formula & case & functional & remark & result \\
\hline
the gas-phase ligand exchange Pt(CH3)3Cp + GeH4 → PtH(CH3)2Cp + GeH3CH3 & - & ωB97X-D3(BJ) & - & molar reaction entropy ΔrS at T = 298 K and p = 1 bar 16.1 J/(mol K); change in zero-point energy on reaction 4.1 kJ/mol \\
oxidative addition RhCl3(g) + SiHCl3(g) → RhH(SiCl3)Cl3(g) & - & ωB97X-D3(BJ) & a ground state's spin is unsure; a species has a lower, rearranged form; the bond is only partly broken in the product & molar reaction entropy ΔrS at T = 298 K and p = 1 bar -170.8 J/(mol K); change in zero-point energy on reaction 1.1 kJ/mol \\
the gas-phase protolysis Sc(Me-amd)3 + CH3OH → Sc(Me-amd)2(CH3O) + HMe-amd & HMe-amd: N,N'-dimethylacetamidine, Me-amd: N,N'-dimethylacetamidinate & ωB97X-D3(BJ) & - & molar reaction entropy ΔrS at T = 298 K and p = 1 bar 55.7 J/(mol K); change in zero-point energy on reaction 1.1 kJ/mol \\
the gas-phase protolysis Mo((CH3)3CN)2(N(CH3)2)2 + CH3OH → Mo((CH3)3CN)2(N(CH3)2)(CH3O) + HN(CH3)2 & - & ωB97X-D3(BJ) & - & molar reaction entropy ΔrS at T = 298 K and p = 1 bar 4.7 J/(mol K); change in zero-point energy on reaction 3.8 kJ/mol \\
the gas-phase abstraction TiBr4 + GeH3 → TiBr3 + GeH3Br & - & ωB97X-D3(BJ) & - & molar reaction entropy ΔrS at T = 298 K and p = 1 bar 20.8 J/(mol K); change in zero-point energy on reaction 7.0 kJ/mol \\
gas-phase formation of MoBr3Cl and SiBrCl3 from MoBr4 and SiCl4 via ligand exchange & - & ωB97X-D3(BJ) & - & molar reaction entropy ΔrS at T = 298 K and p = 1 bar 26.6 J/(mol K); change in zero-point energy on reaction -0.3 kJ/mol \\
the gas-phase protolysis NiClI + HI → NiI2 + HCl & - & ωB97X-D3(BJ) & - & molar reaction entropy ΔrS at T = 298 K and p = 1 bar -7.5 J/(mol K); change in zero-point energy on reaction 2.3 kJ/mol \\
protonolysis reaction GaF2I(g) + HI(g) → GaFI2(g) + HF(g) & - & ωB97X-D3(BJ) & - & molar reaction entropy ΔrS at T = 298 K and p = 1 bar -5.9 J/(mol K); change in zero-point energy on reaction 6.7 kJ/mol \\
gas-phase reaction HfI4 + NH3 → HfI3(NH2) + HI & - & PBE0-D3(BJ) & not checked against measurements & ΔS of reaction at T = 298 K and p = 1 bar 37 J/(mol K) \\
protonolysis reaction Ga(C2H5)2F(g) + HF(g) → Ga(C2H5)F2(g) + C2H6(g) & - & ωB97X-D3(BJ) & - & molar reaction entropy ΔrS at T = 298 K and p = 1 bar 10.4 J/(mol K); change in zero-point energy on reaction 8.0 kJ/mol \\
gas-phase oxidative addition of SiH2Cl2 at Rh(hfac)(CO)2 to form Rh(SiH2Cl)(hfac)Cl(CO)2 & hfac: hexafluoroacetylacetonate & ωB97X-D3(BJ) & a species has a lower, rearranged form & molar reaction entropy ΔrS at T = 298 K and p = 1 bar -172.3 J/(mol K); change in zero-point energy on reaction 2.6 kJ/mol \\
reaction Si(CH3)3(N(CH3)2) + CH3SH → Si(CH3)3(SCH3) + HN(CH3)2 in the gas phase & - & ωB97X-D3(BJ) & - & molar reaction entropy ΔrS at T = 298 K and p = 1 bar 4.6 J/(mol K); change in zero-point energy on reaction 8.7 kJ/mol \\
gas-phase reaction SiH3N(CH3)2 + In(CH3)3 → SiH2(CH3)(N(CH3)2) + InH(CH3)2 & - & ωB97X-D3(BJ) & - & molar reaction entropy ΔrS at T = 298 K and p = 1 bar -16.1 J/(mol K); change in zero-point energy on reaction -0.6 kJ/mol \\
oxidative addition Pt(CH3)2(CO)2(g) + N2H4(g) → Pt(CH3)2(NH2)2(CO)2(g) & - & ωB97X-D3(BJ) & - & molar reaction entropy ΔrS at T = 298 K and p = 1 bar -167.1 J/(mol K); change in zero-point energy on reaction 0.6 kJ/mol \\
gas-phase formation of Hf(C2H5)I3 and Al(C2H5)2I from HfI4 and Al(C2H5)3 via ligand exchange & - & ωB97X-D3(BJ) & - & molar reaction entropy ΔrS at T = 298 K and p = 1 bar 23.5 J/(mol K); change in zero-point energy on reaction -0.3 kJ/mol \\
gas-phase formation of TaH2Br3 and SiH3Br from TaHBr4 and SiH4 via ligand exchange & - & ωB97X-D3(BJ) & - & molar reaction entropy ΔrS at T = 298 K and p = 1 bar 20.6 J/(mol K); change in zero-point energy on reaction 2.8 kJ/mol \\